Computed values

crystal	system	theory	remark	result
hydroxylated monoclinic HfO2(001), with 7.6 bridging OH per nm², after adding 7.6 HF per nm²	one impact of a neutral 25 eV Ar atom, incident along the normal, aimed at a point 0.1 Å from the highest Hf atom, on a line that passes 0.70 Å from F at the top and 1.99 Å from H at the top, slab at 0 K, depths below the host's highest atom, negative above it	r2SCAN molecular dynamics	the total energy wasn't well conserved; one trajectory, not a mean	E_kin of the projectile at 1.2 fs 25.02 eV; E_kin of the projectile at 7.1 fs 24.89 eV; E_kin of the projectile at 13 fs 23.26 eV; E_kin of the projectile at 20.4 fs 13.73 eV; E_kin of the projectile at 29.8 fs 6.50 eV; E_kin of the projectile at 49.4 fs 0.24 eV
amorphous SiO₂ grafted with 4.1 Si-CH₃ per nm²	one impact of a neutral 15 eV Ar atom, incidence angle 0° from the normal, closest approach of the incident line 0.98 Å to H 1.2 Å up and 1.54 Å to H 1.4 Å up from the top, substrate temperature 0 K, depths taken below the uppermost host atom, with negative values above it	r2SCAN molecular dynamics	the total energy wasn't well conserved; one trajectory, not a mean; a learned potential made the glass	E_kin of the projectile at 1.3 fs 15.00 eV; E_kin of the projectile at 8.8 fs 14.77 eV; E_kin of the projectile at 16.3 fs 13.54 eV; E_kin of the projectile at 25.3 fs 10.05 eV; E_kin of the projectile at 31.3 fs 7.65 eV; E_kin of the projectile at 35.8 fs 6.05 eV
reconstructed β-Si₃N₄(0001) without any termination	one impact of a neutral 50 eV Ar atom, incident 75° off normal, on a line 1.55 Å from N 0.5 Å below the top and 1.64 Å from Si 0.9 Å below the top, slab at 0 K, depth measured down from the highest host atom, negative above it	r2SCAN molecular dynamics	one trajectory, not a mean	E_kin of the projectile at 0.8 fs 50.01 eV; E_kin of the projectile at 5 fs 50.00 eV; E_kin of the projectile at 9.2 fs 50.01 eV; E_kin of the projectile at 13.4 fs 50.04 eV; E_kin of the projectile at 17.6 fs 50.05 eV; E_kin of the projectile at 21.7 fs 50.04 eV
Si(110):H (1 H on each outermost Si)	one impact of a neutral 25 eV Ar atom, incident along the surface normal, aim point 0.1 Å from the topmost Si, trajectory 0.91 Å from H (1.2 Å above the top) and 0.10 Å from a top Si, T = 0 K, depth measured down from the topmost host atom (negative above)	r2SCAN molecular dynamics	one trajectory, not a mean	E_kin of the projectile at 1.2 fs 25.01 eV; E_kin of the projectile at 7.1 fs 24.85 eV; E_kin of the projectile at 13.1 fs 23.77 eV; E_kin of the projectile at 19.7 fs 20.37 eV; E_kin of the projectile at 26.9 fs 10.80 eV; E_kin of the projectile at 28.4 fs 7.79 eV